First-principles data

According to DFT-PBEsol, orthorhombic Mg6Zn2Te7Se in #44 (-0.75% biaxial strain in the (001) plane) has a hole mass (harmonic mean over directions) of 0.284 m_e, an energy relative to the unstrained cell of 0.882 meV/atom and a mean in-plane stress, positive in tension of -0.740 GPa.